Formula & Symmetry & System & Functional & Remark & Result \\
\hline
reaction Ru(cymene)* → Ru* + cymene* on Ru(10-15) & - & cymene: p-cymene & harmonic transition-state theory on r2SCAN+rVV10//rev-vdW-DF2 & the same calculation in rev-vdW-DF2 missed its lab check on barriers; DFT didn't follow the whole path; an earlier saddle may be higher & log10 of the forward rate constant in s⁻¹ (200 °C) -0.9; log10 of the forward rate constant in s⁻¹ (300 °C) 1.6; log10 of the forward rate constant in s⁻¹ (400 °C) 3.5; log10 of the backward rate constant in s⁻¹ (300 °C, per site at unit coverages) 3.5 \\
amorphous In-Ga oxide (In:Ga = 3:1) & - & O atom (bonded to 4 In; to 3 In without the defect; 3.51 Å from the defect) at interstitial H (charge +1; as a hydroxyl; nearest metals In at 2.7 Å, In at 2.8 Å, In at 2.8 Å, In at 3.0 Å and In at 3.0 Å) & DFT-r2SCAN & such values missed their lab check; a learned potential made the glass; includes a lasting rearrangement of the glass & quadrupole coupling C_Q of ¹⁷O 1.76 MHz; field-gradient asymmetry η 0.54 \\
HfO2 & Pca21 & V migration by the interstitial mechanism, path: the lowest for long-range travel along one line, charge +2 & DFT-r2SCAN & depends on the cell's size; the supercell may bias an open shell's anisotropy; not checked against measurements & slope of the migration barrier with tensile biaxial strain in the (001) plane 62 meV/%; slope of the migration barrier with tensile strain under uniaxial stress along [100] 38 meV/% \\
gas-phase DI process e⁻ + HNO3 → 2e⁻ + NO2⁺ + OH & - & parent molecule: nitric acid & ωB97M-V//ωB97X-D3(BJ) & - & thermochemical threshold energy at 0 K 11.76 eV \\